Task: estimate the r²SCAN+rVV10 result for C₁₄H₁₄CoN₂O₈ [P1̄].
Answer: electron occupation of the 2p subshell per carbon atom 2.5, normalized first moment of the occupied C 2p projected density of states about the VBM -6.20 eV, electron occupation of the 2p subshell per oxygen atom 4.8 and normalized first moment of the occupied O 2p projected density of states about the VBM -4.68 eV

Q: What does r²SCAN give for Mg₂CoGe₂ [C2/m]?
A: The bulk modulus K is 80 GPa.

Q: What does r²SCAN give for Ca₂CuN₂ [I4/mmm]?
A: The reflectance dip wavelength is 680 nm and the reflectivity at the bottom of the spectral dip is 13 %.

Q: What does r²SCAN+rVV10 give for PuBr3-type neodymium bromide?
A: The c-axis hole mass m_h,c is 0.43 m₀, the m_h* (∥ b) is 2.8 m₀ and the hole eff. mass (a direction) is 3.2 m₀.

Q: What does r²SCAN give for Bi₂CdZrO₆ [R3]?
A: The r2SCAN band gap without spin-orbit coupling is 3.41 eV.

Q: What does r²SCAN give for the 189Os Mössbauer spectrum of NaPb2OsO6 [P21/c]?
A: The Os isomer shift relative to a ¹⁸⁹Ir source is -1.51 mm/s.

Task: estimate the r²SCAN result for LiUTiS₄ [Imma].
Answer: net magnetic moment μ 0.43 μB/atom

Q: What does r²SCAN give for YRu2RhGa4 [R-3m]?
A: The absorptive part of the interband relative permittivity at 3 eV is 14 and the absorptive part of the interband relative permittivity at 5 eV is 7.3.

Task: estimate the r²SCAN result for MgGa₅ [P6̄2m].
Answer: real part of the dielectric function at 633 nm -56 and dielectric loss factor ε″ at 633 nm wavelength 16

Task: estimate the r²SCAN result for NaLiCd₂Cl₆ [R3].
Answer: average Bader volume per Na atom 9.0 Å^3, average Bader volume per Li atom 3.8 Å^3, average Bader volume per Cd atom 16.2 Å^3 and average Bader volume per Cl atom 30.8 Å^3

Task: estimate the r²SCAN result for PtAu₁₄Sn [Amm2].
Answer: Pt 5d PDOS at E_F (states/eV/Pt atom) 0.50, Au 5d PDOS at E_F (states/eV/Au atom) 0.11, Sn 5s PDOS at E_F (states/eV/Sn atom) 0.10 and Sn 5p PDOS at E_F (states/eV/Sn atom) 0.59

Task: estimate the HSE result for ScPaBr6 [C2/m].
Answer: computed smallest direct gap 1.11 eV